Computed values

r²SCAN on r²SCAN+rVV10 geometries gives a surface Hf atom (bonded to 5 O, and to F of the adsorbate; 0.9 Å below the adsorbate-free surface's top heavy atom) beside intact adsorbed WF6 on bare monoclinic HfO2(001) (coverage 0.95 per nm²) (remark: the surface is metastable, as it has a lower form; at best metastable, as a reacted form is lower; a bond of the surface opens) a Bader charge of Hf (ground state) of 2.63 e and a Bader charge of Hf (with the core hole, counting its charge) of 2.77 e.